Simulation summary

crystal & space group & theory & result \\
\hline
RbMnPuCl6 & P-31c & r²SCAN+U+rVV10 & volume 31.5 Å³/atom \\
CaCuScTe2Se & Cmcm & DFT (r2SCAN) & electron density of states mass 0.69 m_e; effective density of conduction states at 300 K 1.4e+19 per cm³; distance to the next conduction band 0.22 eV; hole mass 0.50 m_e; hole density of states mass 0.69 m_e; effective density of valence states at 300 K 1.4e+19 per cm³ \\
SbZr5 & C2/m, No. 12 & DFT (r2SCAN) & unscreened plasma energy of free electrons 3.08 eV; least unscreened plasma energy over polarisations 2.81 eV; lowest plasmon 16.74 eV; plasmonic quality −ε1/ε2 at 633 nm 0.15; sunlight absorbed by an opaque piece 40 %; daylight through a 10 nm film 24 % \\
Eu3O6Sb & R-3, No. 148 & DFT (r2SCAN) & magnetisation 1.49 T; spin polarisation at Fermi level 100 % \\
P5Rb3S18Zr2 & Cc, No. 9 & r²SCAN+rVV10 & electron effective mass 2.70 m_e \\
Al2BaGa2Mg & P-3m1, No. 164 & DFT (r2SCAN) & absorption of a small sphere in water (400 to 700 nm) 13 μm²/μm³; absorption of a small sphere in water (700 to 1350 nm) 5.5 μm²/μm³ \\
IrPdB & P21/m & DFT (r2SCAN) & bulk modulus 215 GPa \\
C14H12CdO8S & P2/c, No. 13 & r²SCAN+rVV10 & formation energy -0.49 eV/atom \\
K2CaP2O6 & C2/m & DFT (r2SCAN) & nearest neighbours (P–O) 1.53 Å; nearest neighbours (Ca–O) 2.33 Å; nearest neighbours (K–O) 2.82 Å \\
Np2O9Rb3Sc & P-3m1, No. 164 & DFT (r2SCAN) & electron density of states mass 7.2 m_e; effective density of conduction states at 300 K 4.8e+20 per cm³; distance to the next conduction band of its spin 0.00 eV; hole density of states mass 40 m_e; effective density of valence states at 300 K 6.3e+21 per cm³; distance to the next valence band of its spin 0.25 eV \\
CoLa4Ni3 & Pmm2, No. 25 & DFT (r2SCAN) & mean Bader charge (La) 1.10 e; mean Bader charge (Co) -1.07 e; mean Bader charge (Ni) -1.11 e \\
Al5Br4La10 & I4/mcm, No. 140 & r²SCAN+rVV10 & interband ε2 (0.5 eV) 41; interband ε2 (0.75 eV) 40; interband ε2 (1 eV) 28; interband ε2 (1.25 eV) 23; interband ε2 (1.5 eV) 21; interband ε2 (2 eV) 17 \\